{"formula": "bare (110)-oriented molybdenum surface", "case": "B atom (bonded to 3 Cl, and to 3 Mo of the surface) of intact adsorbed BCl3, adsorbed at an areal density of 0.89/nm²", "xc": "RPBE ΔSCF on r2SCAN+rVV10 geometries", "remark": "its lab check passed, but had no case like this; at best metastable, as a reacted form is lower", "B 1s XPS peak position on a Fermi-referenced binding-energy scale calibrated with one measured line [eV]": 191.97}
{"formula": "(La, Mo) co-doped anatase TiO₂ (2 La_Ti + 1 Mo_Ti in 8 f.u.)", "case": "lowest-energy configuration found, zero stress, space group P1, axes of the ideal anatase cell with a ≤ b", "xc": "DFT-PBEsol", "remark": "not checked against measurements; the anatase cell is probably only metastable; the anatase cell is partly reconstructed; includes local shifts around the defects", "polar displacement parallel to a averaged over titanium sites [Å]": 0.013, "average polar displacement of Ti along b [Å]": 0.182, "average polar shift of Ti in the c direction [Å]": 0.049}
{"formula": "the transition state in the aqueous oxidation of the Si-Ge bond of Si(OSiH3)(GeH3)2-GeH3 (a cluster model of SiGe under its native oxide) by peracetic acid", "case": "3 further explicit waters, etchant at 1 mol/L, one-step oxidation; at this point: Si-O forms, Ge-O forms, Si-Ge breaks, O-O breaks and H transfer", "xc": "B3LYP-D4/C-PCM", "Si–Ge distance to the leaving group [Å]": 2.488, "abs(ν_imag) [cm-1]": 499, "silicon–oxygen separation along the forming bond [Å]": 1.841, "angle between the forming bond and the leaving-group bond [degrees]": 72}
{"formula": "HfO2", "sg": "Pca21", "case": "Li on Hf's site, with the pure elements as reservoirs", "xc": "r2SCAN with HSE06 band edges", "remark": "not checked against measurements", "E_form (EF at midgap) [eV]": 6.25, "stable charge state q at midgap EF [e]": -3}
{"formula": "MoCoB", "sg": "Pnma", "case": "r2SCAN-optimized geometry with lattice parameters b < a < c", "xc": "DFT-HSE06", "areal ballistic conductance for transport normal to the (111) plane [×10¹⁵ S/m²]": 0.241}
{"formula": "amorphous indium gallium zinc oxide with an atomic ratio of In:Ga:Zn = 4:2:3", "case": "O atom (bonded to 2 Ga and 1 Zn; 2.55 Å from the defect) at interstitial H (charge +1; as a hydroxyl; nearest metals In at 2.7 Å, Ga at 2.7 Å, In at 2.8 Å, In at 2.8 Å and Ga at 3.2 Å)", "xc": "DFT-r2SCAN", "remark": "such values missed their lab check; a learned potential made the glass", "¹⁷O C_Q [MHz]": 3.61, "η (EFG)": 0.87}
{"formula": "reaction Ni(iPr-amd)2* → Ni(CH3CH(CH2)NC(CH3)NCH(CH3)CH3)(iPr-amd)* + H* on Al/Ni-terminated NiAl(110) precovered with 0.6 iPr-amd per nm²", "case": "1.64 nm² cell, iPr-amd: N,N'-diisopropylacetamidinate", "xc": "RPBE//rev-vdW-DF2", "remark": "the clean surface was searched harder than the layer", "change in apparent activation energy relative to the clean surface, both measured from the gas phase [eV]": 0.92}
{"formula": "gas-phase dissociative ionization e⁻ + MgCp2 → MgCp + Cp⁺ + 2 e⁻", "xc": "PBE0-D3(BJ)//ωB97X-D3(BJ)", "remark": "not checked against measurements", "thermodynamic threshold energy at 0 K [eV]": 11.57}